First-principles data

R8 Si, -0.5% uniaxial strain along [0001] | DFT (PBE) (remark: without LO-TO splitting) | top zone-centre optical mode: 472 cm^-1; vs experiment: unstrained Si (Fd-3m): highest zone-centre phonon 523 cm⁻¹ (298 K, Raman scattering)
1T-HfSe2 [P-3m1] | r2SCAN+rVV10 (remark: without LO-TO splitting) | top zone-centre optical mode: 222 cm^-1
Cs2BrI [P4/mmm], -1.5% biaxial strain in the (001) plane | DFT (PBE) (remark: without LO-TO splitting) | top zone-centre optical mode: 75 cm^-1
Pb1 Si6 Sn1 [No. 160] | GFN1-xTB (tight binding) (remark: without LO-TO splitting) | top zone-centre optical mode: 441 cm^-1
AgCuAs2Te2 [Pmn21] | PET-OMat-S (machine-learned potential) (remark: without LO-TO splitting) | top zone-centre optical mode: 218 cm^-1
CaLa2S4 [I-42d], +2% biaxial strain in the (001) plane, other dimensions held | DFT (PBEsol) (remark: without LO-TO splitting) | top zone-centre optical mode: 274 cm^-1
MgZr2O5 [Cmcm] | rigid-ion Morse (force field) (remark: without LO-TO splitting) | top zone-centre optical mode: 899 cm^-1
TiNbSi4 [Amm2] | PET-OMAD-S (machine-learned potential) (remark: without LO-TO splitting) | top zone-centre optical mode: 452 cm^-1
V6FePt [Pm-3] | SevenNet-l3i5 (machine-learned potential) (remark: without LO-TO splitting) | top zone-centre optical mode: 254 cm^-1
Cu1 Li1 Na2 S2 [No. 187] | DFT (PBEsol) (remark: without LO-TO splitting) | top zone-centre optical mode: 510 cm^-1
K2 Nb1 Se6 Ta1 [No. 25] | MACE-MPA-0 (machine-learned potential) (remark: without LO-TO splitting) | top zone-centre optical mode: 289 cm^-1
Hg1 S3 Se1 Zn3 [No. 156] | Stillinger-Weber (force field) (remark: without LO-TO splitting) | top zone-centre optical mode: 454 cm^-1
Te2 W1, 2D slab, -0.8% uniaxial strain in its plane, at right angles to a shortest lattice vector | Stillinger-Weber (force field) (remark: without LO-TO splitting) | top zone-centre optical mode: 264 cm^-1
Te2 V1, 2D slab | r2SCAN meta-GGA (remark: without LO-TO splitting) | top zone-centre optical mode: 293 cm^-1
Pt5Ni3 [Cmm2] | MACE-MPA-0 (machine-learned potential) (remark: without LO-TO splitting) | top zone-centre optical mode: 212 cm^-1
VN [P63/mmc], +1% biaxial strain in the (0001) plane, other dimensions held | PET-OMat-S (machine-learned potential) (remark: without LO-TO splitting) | top zone-centre optical mode: 658 cm^-1
Co2 Si6 Zr1 [No. 164] | PET-OMat-S (machine-learned potential) (remark: without LO-TO splitting) | top zone-centre optical mode: 399 cm^-1
O4 Ta1 V1 [No. 115] | DFT (PBEsol) (remark: without LO-TO splitting) | top zone-centre optical mode: 692 cm^-1
Al3 Ga1 O6 [No. 148], -1% biaxial strain in the (0001) plane | DFT (PBEsol) (remark: without LO-TO splitting) | top zone-centre optical mode: 721 cm^-1
WC-type NbN | optB88-vdW (remark: without LO-TO splitting) | top zone-centre optical mode: 508 cm^-1
Ag3 Cu11 Ni2 [No. 156] | EAM (force field) (remark: without LO-TO splitting) | top zone-centre optical mode: 267 cm^-1
SnWO5 [I4mm] | PET-MAD-S 1.6 (machine-learned potential) (remark: without LO-TO splitting) | top zone-centre optical mode: 1033 cm^-1
Mg2ZnO3 [P-3m1], +1% uniaxial strain along [0001] | DFT-LDA (remark: without LO-TO splitting) | top zone-centre optical mode: 631 cm^-1
Au2ClI [R-3m] | PET-OMat-S (machine-learned potential) (remark: without LO-TO splitting) | top zone-centre optical mode: 141 cm^-1
Mg1 Nb1 O6 Ta1 [No. 102], +0.75% biaxial strain in the (001) plane | DFT (PBEsol) (remark: without LO-TO splitting) | top zone-centre optical mode: 855 cm^-1
Al3 Ga1 N4 [No. 221], +1.5% biaxial strain in the (001) plane | DFT (PBEsol) (remark: without LO-TO splitting) | top zone-centre optical mode: 692 cm^-1
Cd5 S3 Se2 [No. 160] | r2SCAN meta-GGA (remark: without LO-TO splitting) | top zone-centre optical mode: 291 cm^-1
ZnTiO3 [R-3c] | SevenNet-0 (machine-learned potential) (remark: without LO-TO splitting) | top zone-centre optical mode: 720 cm^-1
Cs2BaPbCl6 [P4/mmm] | MACE-MPA-0+D3(BJ) (machine-learned potential) (remark: without LO-TO splitting) | top zone-centre optical mode: 259 cm^-1
Ta2I [C2/m] | DFT (PBEsol) (remark: without LO-TO splitting) | top zone-centre optical mode: 179 cm^-1
Mo1 Ru1 V2 [No. 225], at 3 GPa | r2SCAN meta-GGA (remark: without LO-TO splitting) | top zone-centre optical mode: 260 cm^-1
Ge1 Si2 [No. 156], -3% uniaxial strain along [0001], other dimensions held | GFN1-xTB (tight binding) (remark: without LO-TO splitting) | top zone-centre optical mode: 457 cm^-1